Computed values

At the MACE-MPA-0 (machine-learned potential) level, filled beta-Mn-type Mo₃Pt₂N shows a formation energy of -0.38 eV per atom.